DFT results

| crystal | space group | case | functional | remark | result |
|---|---|---|---|---|---|
| Cu₃AsS₄ | P-43m | +1% uniaxial strain parallel to [001] | MS-B86bl | - | DOS within ~0.2 eV of E_F 0.309 states/eV per atom; total energy per atom referenced to zero strain 0.272 meV atom⁻¹; uniaxial stress (+ tensile, − compressive) 0.694 GPa |
| A15 V₃Rh | - | - | AM05 | doubtful | DOS within ~0.2 eV of E_F 0.810 states/eV per atom |